First-principles data

4H-SiC, Mg dopant on a Si site adjacent to a vanadium dopant on a Si site, 4H polytype, charge 0, spin 1/2, on the hexagonal site of Si and the quasi-cubic site of Si, about C1 symmetry, nucleus: Si with 4 C at 1.85 to 1.89 Å, 1.85 Å from the atom with the most spin, the higher in isotropic coupling's size of 2 such by PBEsol on HSE06 geometries (remark: the isotropic part lacks core polarization) -> ²⁹Si Fermi contact term 16.1 MHz, anisotropic ²⁹Si hyperfine constant b (A∥ = a + 2b) -1.69 MHz
diamond cubic Si (space group Fd-3m), As on Si's site next to S on Si's site, charge 0, spin 1/2, about Cs symmetry, nucleus: Si with 4 Si at 2.35 to 2.36 Å, 3.84 Å from the atom with the most spin, mean of 2 alike by PBEsol on HSE06 geometries (remark: the cell is far too small for this state; the isotropic part lacks core polarization) -> ²⁹Si Fermi contact term -16.7 MHz, anisotropic ²⁹Si hyperfine constant b (A∥ = a + 2b) -0.51 MHz